## monoclinic HfO₂, As(O), on O bonded to 4 Hf at 2.20 Å on average, magnetization 0 μB per cell at charge +5 and 1 μB per cell at charge +4, not the lowest-energy form at charge +5
HSE06 hybrid DFT results
remark: it has rearranged away from the named sites; one charge is never the lowest (negative U); an unsure charge correction
(5+/4+) transition level above the valence band: 1.55 eV
(5+/4+) transition level below the conduction band: 4.17 eV

## Ta(N(CH₃)₂)3(ad) → Ta(N(CH₃)₂)2(ad) + N(CH₃)₂(ad) on Al₃Ta(110) (Al-terminated)
harmonic transition-state theory on r2SCAN+rVV10//rev-vdW-DF2 results
remark: the same calculation in rev-vdW-DF2 missed its lab check on barriers
log10 of the rate constant of the forward reaction in s⁻¹ at 200 °C: 1.7
log10 of the rate constant of the forward reaction in s⁻¹ at 300 °C: 3.8
log10 of the rate constant of the forward reaction in s⁻¹ at 400 °C: 5.2
lg(k_rev/s⁻¹) at 300 °C, site-normalised, unit coverages: 2.4

## half-cell reaction [SbF₂(OH)₄]⁻ + 2 H⁺ + 2 e⁻ ⇌ [SbF₂(OH)₂]⁻ + 2 H₂O (aqueous)
PBE0-D3(BJ)/SMD//B3LYP-D4 with no outer waters results
remark: the same calculation in ωB97M-V/SMD missed its lab check; the method's mean absolute error on like measurements is 0.38 V
standard reduction potential E° versus the standard hydrogen electrode: 0.56 V

## amorphous Si₃N₄, surface groups: 4.3 NH₂/nm² + 4.3 NH/nm², hexanethiol adsorbed, 1.16 nm² of surface per supercell
transition-state theory on r2SCAN+rVV10 results
remark: not checked against measurements; one patch of a glass that a learned potential made; the slab has a lower form
activation energy of non-dissociative desorption at 250 °C (Arrhenius): 0.76 eV
log10 of the desorption prefactor of the molecularly adsorbed species in s⁻¹ at 250 °C: 17.9
log10 of the first-order rate constant for molecular desorption in s⁻¹ at 150 °C: 8.8
log10 of the first-order rate constant for molecular desorption in s⁻¹ at 250 °C: 10.5
log10 of the first-order rate constant for molecular desorption in s⁻¹ at 350 °C: 11.7
log10 of the first-order rate constant for molecular desorption in s⁻¹ at 450 °C: 12.5